RPBE gives the (101) facet of NiIr2Ge6 (No. 71) (remark: on (101), next to Ge and Ni) an E_ads(dissociated H2, adjacent fragments, RPBE) of 0.51 eV.